{"compound": "2H-aluminum nitride", "system": "Li_{Al}, charge 0, spin 1, about Cs symmetry, nucleus: Al with 4 N at 1.87 to 1.91 Å, 1.91 Å from the atom with the most spin", "method": "DD-PBE0 on HSE06 geometries", "remark": "the isotropic part lacks core polarization", "isotropic ²⁷Al hyperfine coupling a [MHz]": -11.7, "axial ²⁷Al hyperfine coupling b (A∥ = a + 2b) [MHz]": 0.66}
{"compound": "α-alumina", "system": "Ga_{Al}–Cuᵢ pair, charge 0, spin 1/2, about C3 symmetry, nucleus: Al with 6 O at 1.84 to 1.99 Å, 3.35 Å from the atom with the most spin, mean of 3 alike", "method": "hybrid DFT (HSE06)", "remark": "this charge is never the stable one; the isotropic part lacks core polarization", "isotropic ²⁷Al hyperfine coupling a [MHz]": 4.22, "axial ²⁷Al hyperfine coupling b (A∥ = a + 2b) [MHz]": 0.33}